Simulation summary

formula; space group; theory; result
Cd4TeSe3; P-43m; r2SCAN+rVV10; "electric field gradient Vzz at Cd 0.47 ×10²¹ V/m²; quadrupole asymmetry parameter for cadmium 0.00; electric field gradient Vzz at Te 0.00 ×10²¹ V/m²; electric field gradient Vzz at Se 4.71 ×10²¹ V/m²; quadrupole asymmetry parameter for selenium 0.00"
Ga₃AgBa₄; No. 25; r2SCAN meta-GGA; "electric field gradient Vzz at Ag -10.5 ×10²¹ V/m²; quadrupole asymmetry parameter for silver 0.19"
Rh₃BaGeB; No. 63; r2SCAN meta-GGA; "electric field gradient Vzz at Ba -4.93 ×10²¹ V/m²; quadrupole asymmetry parameter for barium 0.55; magnitude of the Ba quadrupole coupling constant 28.2 MHz; highest Ba NQR frequency 14.8 MHz; electric field gradient Vzz at Ge -10.3 ×10²¹ V/m²; quadrupole asymmetry parameter for germanium 0.10"
SnRh₄Ti₃; No. 51; r2SCAN meta-GGA; "electric field gradient Vzz at Sn -1.95 ×10²¹ V/m²; quadrupole asymmetry parameter for tin 0.82"